rev-vdW-DF2 gives CH2 adsorbed on PF3-precovered Ir(111) with 2.9 PF3 per nm² (in-plane cell area 1.03 nm²) (remark: an adsorbed state may be short-lived) a shortest adsorbate-to-substrate C–Ir bond distance of 2.07 Å and an adsorbate C–H bond length of 1.10 Å.